Calculated properties

Formula; Symmetry; Case; Theory; Remark; Result
regular O atom near the interface of SiO2 on Si0.75Ge0.25(001) strained to Si; -; 0.3 Å into the Si0.75Ge0.25 from interface 1, total charge +1, reaction: H in a bond of the channel → H on the interface's O; r2SCAN + transition-state theory with a kT/h prefactor; "one path at one site in one model; not checked against measurements"; "log10 of the forward rate constant (s⁻¹) from the ZPE-corrected barrier at 125 °C -7.7; log10 of the forward rate constant (s⁻¹) from the ZPE-corrected barrier at 400 °C 1.0; log10(k_rev/s⁻¹) with zero-point energy correction at 125 °C -2.9; log10(k_rev/s⁻¹) with zero-point energy correction at 400 °C 3.8"
cubic InP; F-43m, no. 216; Sn_In–V_P, energetically preferred configuration in each charge state; HSE06 hybrid DFT; -; "change in defect formation energy at -1.5% volumetric strain under hydrostatic deformation, charge state 0 -97 meV; change in defect formation energy at +1.5% volumetric strain under hydrostatic deformation, charge state 0 76 meV; ΔE_f at +2% biaxial strain in the (001) plane, lowest-energy defect orientation, q = 0 -9 meV; formation energy at -1% strain under [110] uniaxial stress relative to the unstrained crystal, charge state 0, energetically most favourable orientation -128 meV; formation energy at +1% strain under [110] uniaxial stress relative to the unstrained crystal, charge state 0, energetically most favourable orientation -25 meV"
gaseous Mo(N(CH3)2)3I; -; -; PW6B95-D3(BJ)//ωB97X-D3(BJ); -; ΔE(singlet → triplet) 15.7 kJ mol⁻¹
erbium-doped ZrO2, antipolar orthorhombic phase (Pbca), 6.25% of cation sites doped, 1.56% of oxygen sites vacant as compensation; -; lattice-matched to the polar phase's (001) plane under 0% biaxial strain, own minimum-energy orientation, cation disorder from a single Zr30Er2O63 SQS; HSE06 on r2SCAN+rVV10 geometries; "not checked against measurements; 4f levels left out"; "HOMO energy relative to the polar Pca2_1 film, anion-aligned -0.11 eV; conduction-band offset relative to the polar Pca21 film (anion-aligned) -0.03 eV"
fluorinated alpha-Al2O3(0001), 10.2 F/nm²; -; "ligand transfer F* + AlCl(CH3)2 → CH3* + AlFCl(CH3), which hands CH3 to a top Al atom (originally bonded to 2 O and 2 F; already with 1 CH3 in place of as many F), in-plane supercell area: 1.37 nm2"; rev-vdW-DF2//r2SCAN+rVV10; "r2SCAN+rVV10 missed its lab check on barriers; a higher saddle may lie on the way; a lower path may exist; the saddle may be that of another motion; the starting surface has a lower form"; "forward activation barrier starting from the adsorbed reactant 2.04 eV; saddle-point energy relative to the separated reactants 0.58 eV; backward barrier from the adsorbed product state 0.70 eV"
protolysis of cyclopentadienyl(nitrosyl)nickel by HI in the gas phase, giving NiI(NO) and cyclopentadiene; -; -; transition-state theory with Eckart tunneling on PW6B95-D3(BJ)//ωB97X-D3(BJ); "the same calculation in ωB97M-V missed its lab check on rates; spin-contaminated"; "log10 k_HPL at 100 °C (k in cm³/molecule/s) -22.3; log10 k_HPL at 200 °C (k in cm³/molecule/s) -20.1; log10 k_HPL at 300 °C (k in cm³/molecule/s) -18.6; log10 k_HPL at 400 °C (k in cm³/molecule/s) -17.6"
bare (0001) β-Si3N4; -; "surface Si atom (bonded to 3 N, and to C and Mg of the adsorbate; 0.2 Å below the adsorbate-free surface's top heavy atom) beside reacted MgCp2 (split into C5H5Mg (on N and Si) and C5H5 (on Si)), adsorbate coverage of 0.67 per nm²"; r2SCAN on r2SCAN+rVV10 geometries; "the surface is metastable, as it has a lower form; other products may be lower"; "Bader atomic charge q(Si) in the electronic ground state 2.84 e; net Bader charge of the core-ionized silicon atom, core-hole charge included 2.37 e"
an extra Rh atom in amorphous ZnSnO3; -; Fermi level at mid-gap; r2SCAN+rVV10 on r2SCAN geometries; "not checked against measurements; a learned potential made the glass"; most stable charge state 3 e
a free-standing (0001) film of 7 cation layers cut from wurtzite (P63mc) AlN; -; 2×2 cell, with 3 × (OH⁻ added on the positive face and H⁺ added on the negative face), doped with 1 La for Al per 33 Å² cell, dopants in the outermost cation layer at the polarization's positive face; one-shot HSE06 on r2SCAN+rVV10 orbitals and geometries; "not checked against measurements; includes a lasting rearrangement of the host"; solution energy (taking up rock-salt LaN and giving off wurtzite AlN) -1.895 eV per La
monoclinic ZrO2; -; point defect Ag_Zr, net spin moment: 1 μB for charge 0, 0 μB for charge -1; DD-r2SCAN; "one charge is never the lowest (negative U); the same atoms are lower as another defect; such values missed their lab check"; "vertical PL energy, conduction band electron captured by the defect at q = 0 3.02 eV; vertical excitation energy from the defect level to the CBM, initial charge state -1 5.82 eV"
tetragonal (P42/nmc) Hf0.5Zr0.5O2:Sr with Sr at a cation-site fraction of 6.25% and compensating V_O at an O-site fraction of 3.12%; -; lattice-matched to the polar phase's (001) plane under +2% biaxial strain, own minimum-energy orientation, cation disorder from a single Hf15Zr15Sr2O62 SQS; DFT-LDA; "not checked against measurements; the tetragonal cell is distorted, and is tetragonal only on average"; tr(ε_∞)/3 5.17
SiGe (F-43m) with V on 3.12% of the Ge sites (7.3×10²⁰ cm⁻³); -; ordered alloy, periodic array of neutral dopants, at the undoped r2SCAN lattice, no spin-orbit coupling; r2SCAN meta-GGA; not checked against measurements; "mean energy of the lowest minority-spin V d level in the conduction band above the valence band edge 1.91 eV; E_d,min − E_V for the lowest minority-spin V d level in the conduction band 1.39 eV; E_top(lowest minority-spin V d, CB) − E_VBM 2.51 eV; occupation of the lowest minority-spin V d level in the conduction band 0.0 %; V-projected weight of the lowest spin-minority V d state in the conduction band 35 %"